amorphous ternary oxide containing gallium and zinc in a mole ratio of 1 to 1, O atom (bonded to 1 Ga and 3 Zn; 2.97 Å from the defect) at an O vacancy holding two H (charge +2; as one H on metal and a hydroxyl; the missing O was bonded to 2 Ga and 1 Zn; nearest metals Ga at 1.8 Å, Zn at 2.2 Å, Ga at 2.9 Å, Zn at 3.1 Å and Ga at 3.2 Å) by r²SCAN (remark: not checked against measurements; a learned potential made the glass; without the cell's charged background, about 0.2 eV higher per unit of positive charge; with the core hole its sign may differ) => initial-state O 1s binding-energy shift (relative to its element's mean in the defect-free film) -0.03 eV, initial-state O 1s binding-energy shift (relative to the same atom without the defect) 0.56 eV
amorphous In-Ga-Zn oxide (In:Ga:Zn = 2:3:1), O atom (bonded to 2 In and 2 Zn; 3.32 Å from the defect) at an O vacancy holding one H (charge +1; as H on metal; the missing O was bonded to 1 In, 1 Ga and 2 Zn; nearest metals Zn at 1.9 Å, Zn at 2.0 Å, Ga at 2.1 Å, In at 2.4 Å and In at 3.3 Å) by r²SCAN (remark: not checked against measurements; a learned potential made the glass; without the cell's charged background, about 0.2 eV higher per unit of positive charge; with the core hole its sign may differ) => initial-state O 1s binding-energy shift (relative to its element's mean in the defect-free film) -0.23 eV, initial-state O 1s binding-energy shift (relative to the same atom without the defect) 0.12 eV
amorphous ternary oxide containing indium and zinc in a mole ratio of 5 to 1, O atom (bonded to 2 In and 2 Zn; 2.27 Å from the defect) at an O vacancy holding two H (charge +2; as one H on metal and a hydroxyl; the missing O was bonded to 3 In; nearest metals In at 2.0 Å, In at 2.3 Å, In at 2.7 Å, Zn at 2.8 Å and In at 3.5 Å) by r²SCAN (remark: not checked against measurements; a learned potential made the glass; without the cell's charged background, about 0.2 eV higher per unit of positive charge; with the core hole its sign may differ) => initial-state O 1s binding-energy shift (relative to its element's mean in the defect-free film) 0.09 eV, initial-state O 1s binding-energy shift (relative to the same atom without the defect) 0.27 eV
amorphous InGaZnO4 (cooled at 3 K/ps), O atom (bonded to 3 In and 1 Ga; 3.30 Å from the defect) at an O vacancy holding one H (charge +1; as H on metal; the missing O was bonded to 1 In, 1 Ga and 1 Zn; nearest metals Zn at 1.8 Å, In at 2.0 Å, Ga at 2.5 Å, Ga at 3.3 Å and In at 3.7 Å) by r²SCAN (remark: not checked against measurements; a learned potential made the glass; without the cell's charged background, about 0.2 eV higher per unit of positive charge; with the core hole its sign may differ) => initial-state O 1s binding-energy shift (relative to its element's mean in the defect-free film) -0.13 eV, initial-state O 1s binding-energy shift (relative to the same atom without the defect) 0.08 eV
amorphous In-Ga-Zn-O (In:Ga:Zn = 1:4:1), O atom (neighbours Zn at 1.92 Å (which has 3 O), In at 1.99 Å (5 O), In at 2.15 Å (6 O); 2.84 Å from the defect) at interstitial H (charge -1; as H on metal; nearest metals Zn at 1.7 Å, Zn at 1.7 Å, Ga at 2.6 Å, Ga at 3.1 Å and In at 3.3 Å) by r²SCAN (remark: not checked against measurements; a learned potential made the glass; usually not the lowest form at this charge; without the cell's charged background, about 0.2 eV higher per unit of positive charge; with the core hole its sign may differ) => initial-state O 1s binding-energy shift (relative to its element's mean in the defect-free film) -0.75 eV, initial-state O 1s binding-energy shift (relative to the same atom without the defect) -0.39 eV
amorphous ternary oxide containing indium and gallium in a mole ratio of 1 to 5, O atom (neighbours Ga at 1.83 Å (which has 4 O), Ga at 1.86 Å (4 O), In at 2.07 Å (5 O)), defect-free, quenched sample 6 by r²SCAN (remark: not checked against measurements; a learned potential made the glass) => initial-state O 1s binding-energy shift (relative to its element's mean in the defect-free film) -0.09 eV
amorphous In-Zn oxide (In:Zn = 1:2), O atom (bonded to 2 In and 2 Zn; 2.92 Å from the defect) at an O vacancy holding one H (charge -1; as H on metal; the missing O was bonded to 3 Zn; nearest metals Zn at 1.7 Å, Zn at 1.7 Å, Zn at 2.8 Å, Zn at 3.1 Å and In at 3.1 Å) by r²SCAN (remark: not checked against measurements; a learned potential made the glass; it may ionize in a larger cell; metals trap two of the electrons, and in HSE06 such forms are almost never as stable as charge +1; includes a lasting rearrangement of the glass; without the cell's charged background, about 0.2 eV higher per unit of positive charge; with the core hole its sign may differ) => initial-state O 1s binding-energy shift (relative to its element's mean in the defect-free film) -0.02 eV, initial-state O 1s binding-energy shift (relative to the same atom without the defect) -0.33 eV
amorphous ternary oxide containing gallium and zinc in a mole ratio of 1 to 5, O atom (bonded to 4 Zn; 3.24 Å from the defect) at an O vacancy holding two H (charge 0; as two H on metals; the missing O was bonded to 4 Zn; nearest metals Zn at 1.6 Å, Zn at 2.1 Å, Zn at 2.1 Å, Zn at 2.7 Å and Zn at 3.5 Å) by r²SCAN (remark: not checked against measurements; a learned potential made the glass; includes a lasting rearrangement of the glass; with the core hole its sign may differ) => initial-state O 1s binding-energy shift (relative to its element's mean in the defect-free film) 0.03 eV, initial-state O 1s binding-energy shift (relative to the same atom without the defect) 0.07 eV